First-principles data

When oxygen-vacancy–nitrogen complex near the interface of an amorphous HfO2 film on amorphous Al2O3 (depth in a-Al2O3 = 0.1 Å, relative to interface 1) is calculated with TASK (remark: one site in one model; a metastable level in HSE06; includes a wider rearrangement of the stack; the same calculation in HSE06 missed its lab check), the thermodynamic transition level ε(0/-1) relative to the valence band maximum of amorphous HfO2 is 1.12 eV.
When a regular O atom (as a self-trapping site) near the interface of amorphous HfO2 on amorphous SiO2 (0.6 Å into the amorphous HfO2 from interface 2, at a site bonded to 1 Hf + 1 Si) is calculated with TASK (remark: one site in one model; one charge is only metastable; the glass itself may hold the carrier; the same calculation in HSE06 missed its lab check), the thermodynamic transition level ε(+1/0) relative to the valence band maximum of amorphous HfO2 is -0.53 eV.